compound & space group & case & theory & remark & result \\
\hline
(010) FePt$_{3}$Ga surface & C2/c, No. 15 & 7.2-Å-thick slab & DFT-HSE06 & doubtful & density of states within about 0.2 eV of the Fermi level 0.333 states/eV per atom; spin polarisation near the Fermi level -25.33 % \\
(110) WMo$_{2}$Cr surface & P4mm, No. 99 & 4.3-Å-thick slab & r2SCAN+rVV10 & - & density of states within about 0.2 eV of the Fermi level 1.128 states/eV per atom \\
In$_{3}$Se$_{4}$ & R$\bar{3}$m, No. 166 & - & DFT (LDA) & - & density of states within about 0.2 eV of the Fermi level 0.165 states/eV per atom \\
β-ZrSi & Cmcm & (100) surface, 11.2 Å film & BLYP & - & density of states within about 0.2 eV of the Fermi level 0.686 states/eV per atom \\
(11$\bar{2}$0) Ti$_{4}$SnC$_{2}$P surface & P$\bar{6}$m2, No. 187 & 7.9-Å-thick slab & DFT-HSE06 & - & density of states within about 0.2 eV of the Fermi level 0.288 states/eV per atom \\
K2NaCdF6 & I4/m & (100) surface, 9.0 Å film & DFT-HSE06 & doubtful: the average over energy may be far from the value at the Fermi level itself, and can even change the other way & density of states within about 0.2 eV of the Fermi level 0.800 states/eV per atom \\
(10$\bar{1}$0) HfPdSi surface & P$\bar{6}$2m, No. 189 & 18.9-Å-thick slab & rev-vdW-DF2 & - & density of states within about 0.2 eV of the Fermi level 0.351 states/eV per atom \\
(001) W$_{3}$GaAl$_{3}$Ge$_{2}$ surface & C2, No. 5 & 20.0-Å-thick slab & DFT-HSE06 & - & density of states within about 0.2 eV of the Fermi level 0.283 states/eV per atom \\